Computed values

tetragonal InLiO2, (100)-oriented surface, 6.5 Å film
functional: PBE+rVV10L
electron affinity χ: 3.61 eV

BeCl2 (space group P-3m1), nanosheet, 3 layers
functional: HSE06@PBE
electron affinity χ: 1.24 eV

α-TiNBr (space group Pmmn), nanosheet, 1 layer
functional: RPBE
electron affinity χ: 5.35 eV

rocksalt MgSe (space group Fm-3m), (110)-oriented surface, 9.7 Å film
functional: PBEsol
electron affinity χ: 4.32 eV

hexagonal diamond Si (space group P63/mmc), (0001) surface, 9.5 Å film, hydrogen-capped
functional: PW91
electron affinity χ: 3.81 eV

Zn3Hg2S4Se (space group Imm2), (010)-oriented surface, 4.0 Å film
functional: PBEsol
electron affinity χ: 3.84 eV

ZnScInO4 (space group R3m), (11-20)-oriented surface, 8.5 Å film
functional: PBE
electron affinity χ: 3.25 eV

orthorhombic ScLaO3, (100)-oriented surface, 8.6 Å film
functional: r2SCAN+D3(BJ)
electron affinity χ: 1.86 eV